Calculated properties

According to at 0 K, r2SCAN, AlPO₄ in No. 4 has a largest linear electro-optic coefficient at constant strain of 0.32 pm/V, a max. n³r^S/ε (ε parallel to the field) of 0.26 pm/V and a clamped n³r along the optimal direction of 1.0 pm/V.
According to at 0 K, the Pockels tensor, In₂Nb₄O₁₁ in No. 167 has a largest linear electro-optic coefficient at constant strain of 0.00 pm/V, a best-direction ratio of clamped n³r to the dielectric constant along the field of 0.00 pm/V and a maximum clamped electro-optic figure of merit n³r of 0.00 pm/V.
At the at 0 K, r2SCAN level, PbSnO3 in R3c shows a largest linear electro-optic coefficient at constant strain of 11.59 pm/V, a clamped n³r along the optimal direction of 146.4 pm/V and a max. n³r^S/ε (ε parallel to the field) of 2.88 pm/V.
According to at 0 K, r2SCAN, NaWNF4 in Cc has a largest linear electro-optic coefficient at constant strain of 15.47 pm/V, a clamped n³r along the optimal direction of 91.8 pm/V and a max. n³r^S/ε (ε parallel to the field) of 13.13 pm/V.